- polar o-HfO2 co-doped on the cation sublattice with Ca (6.25%) and W (6.25%), fully relaxed, one Hf28Ca2W2O64 SQS, uniform shift-across (SA) switching path through Pbcm, O passing through the cation planes: DFT-PBEsol (remark: the same calculation in r2SCAN+rVV10 missed its lab check; real films switch at far lower fields) intrinsic switching field from the maximum slope of the energy path, forward 18.4 MV/cm, backward-switching intrinsic Ec, from the steepest gradient of the energy–polarization path 18.4 MV/cm